Calculated properties

According to PBEsol on r2SCAN+rVV10 geometries, bulk anatase (I41/amd) TiO2 (remark: not checked against measurements; these methods wrongly put other TiO2 phases below rutile) has an energy relative to the bulk rutile (P42/mnm) phase of -63.4 meV per cation.